Simulation summary

Formula, Space group, Case, Functional, Remark, Result
C2Cl4F2, "Pnma, #62", -, HSE06, -, calculated E_gap 6.5 eV
Er2Cu2Pb, "P4/mbm, #127", -, r2SCAN, -, heat of formation -0.4 eV atom⁻¹
Sr2RhGe, "R3m, #160", -, r2SCAN, -, "relative spread of the superconducting gap over the Fermi surface (r2SCAN, with any SOC correction) 166 %; clean-limit London penetration depth (r2SCAN, with any spin-orbit correction) 59 nm; ξ_0 (clean limit, r2SCAN + any SOC correction) 718 nm; product λ⟨ω²⟩ of EPC constant and mean square phonon frequency in r2SCAN, with any SOC correction 78 meV²; logarithmic average phonon frequency ω_log in r2SCAN, including any spin-orbit correction 9.7 meV"
CuFeV4O12, "C2, #5", -, r2SCAN+U, -, G 29 GPa; Young's modulus of elasticity 76 GPa
ZrTi2Ni, "Cmcm, #63", "(130) surface, nonmagnetic calculation", r2SCAN, -, WF 4.3 eV
SrGa4O7, "C2/c, #15", -, "Kwant, on bands from HSE06 with spin-orbit coupling", or less, peak forward tunneling current density -6 log₁₀ of A/cm²; tunnelling current density under 0.3 V reverse bias -6 log₁₀ of A/cm²
Na2PbBr4, "Cmmm, #65", -, HSEsol, -, heat of formation -1.4 eV atom⁻¹
mercuric tellurite, "P-1, #2", -, r2SCAN, -, incompressibility 32 GPa
BiCdS2Cl, "Pnma, #62", -, r2SCAN+rVV10, -, D_calc 5.93 g/cm³; energy above the convex hull of competing phases -31 meV/atom; energy of cohesion 3.09 eV atom⁻¹
YC, C2/m, -, optB86b-vdW, -, D_calc 4.71 g/cm³; energy above the convex hull of competing phases 89 meV/atom; total density of states (TDOS) at E_F 0.66 per eV per atom
ScAg2In, "Fm-3m, #225", -, G0W0@r2SCAN, -, inelastic lifetime τ of 2 eV electrons in the G0W0 approximation 6.0 fs; G0W0 electron inelastic scattering length at 2 eV 1.4 nm; G0W0 electron inelastic scattering length at 5 eV 0.52 nm; inelastic lifetime τ of 2 eV holes in the G0W0 approximation 5.8 fs; G0W0 hole inelastic mean free path at 2 eV 5.5 nm
CoAs2O6, "P-31m, #162", (10-12) surface, r2SCAN, -, surface energy per unit area 0.8 J m⁻²
Cr2SiO4, Fddd, -, r2SCAN, -, total magnetic moment per atom 0.0 μB/atom
Nb4GeC2, "Cmcm, #63", -, r2SCAN, -, electron-phonon resistivity at room temperature along the direction of highest conductivity 38.41 micro-ohm cm
Ge3TeSe2, "P3m1, #156", -, HSE06+D3, -, average volume per atom 24 Å³ per atom
Cu2ZnSiSe2S2, C2, -, r2SCAN+rVV10, without LO-TO splitting, highest Γ-point phonon frequency 465 1/cm